Calculated properties

ordered ZnTa₀.₅Nb₁.₅N₄ (space group R3̄m) | DFT (r2SCAN) (remark: doubtful: the cell and its end members may not have kept one structure) | energy of mixing from ZnTa2N4 and ZnNb2N4 in the Fd-3m structure: 0.632 meV/atom